DFT results

HSE06 predicts that a pair made of a substitutional Ga impurity at the Zn site and a substitutional N impurity at the O site in wurtzite ZnO (#186) (ground-state configuration in each charge state) (remark: not checked against measurements) has a defect relaxation volume in charge state +1 at E<sub>F</sub> = E<sub>VBM</sub> of 2.2 Å3, a relaxation volume at charge +1, Fermi level at the bottom of the conduction band of 4.8 Å3, a rate of change of the formation energy with equibiaxial tensile strain in (001), charge +1, Fermi level at the top of the valence band of -73 meV/%, a strain sensitivity of the defect formation energy under [100] uniaxial tensile stress, signed minimum over orientations (q = +1, Fermi level at VBM) of -22 meV/% and a max ∂E<sub>form</sub>/∂ε for [100] uniaxial stress, tension positive, maximum taken over orientations, charge state q = +1, ε<sub>F</sub> = VBM of -20 meV/%.

r2SCAN molecular dynamics predicts that the recoil ejection of ZnF from the surface of surface of amorphous InGaZnO<sub>4</sub>, initially bare, where 3.4 O per nm² are each replaced by 2 F (kick along the outward normal to the group ZnF as a whole with ligands that it shared with its neighbours, which has 2 Zn-O, 2 Zn-F and 1 F-Ga bonds to the surface and whose Zn lies 1.20 Å below the highest atom, 1.16 nm² cell at 0 K) (remark: not checked against measurements; a learned potential made the glass) has an estimated outward kinetic energy of the ejected ZnF<sub>2</sub> after a recoil of 12.54 eV of 5.16 eV.